Simulation summary

HSEsol predicts that SrVO$_3$ [P2$_1$/m, No. 11] has a net magnetic moment of 0.20 μB per atom.